Computed values

SrPd6As4 in P-6m2 by r²SCAN → states at the Fermi level per eV per atom of its element (Sr 4d) 0.34, states at the Fermi level per eV per atom of its element (Pd 4d) 0.41, states at the Fermi level per eV per atom of its element (As 4s) 0.087, states at the Fermi level per eV per atom of its element (As 4p) 0.57
Mg2Zn5 in Ibam by r²SCAN → states at the Fermi level per eV per atom of its element (Zn 3d) 0.005
Mo4FeB3 in I4/mcm by r²SCAN → states at the Fermi level per eV per atom of its element (Mo 4d) 0.67, states at the Fermi level per eV per atom of its element (Fe 3d) 0.59, states at the Fermi level per eV per atom of its element (B 2p) 0.11
CaLa2ZrAs4 in P2/m by r²SCAN+rVV10 → states at the Fermi level per eV per atom of its element (Ca 3d) 0.036, states at the Fermi level per eV per atom of its element (La 5d) 0.11, states at the Fermi level per eV per atom of its element (La 4f) 0.033, states at the Fermi level per eV per atom of its element (Zr 4d) 0.18, states at the Fermi level per eV per atom of its element (As 4s) 0.001, states at the Fermi level per eV per atom of its element (As 4p) 0.11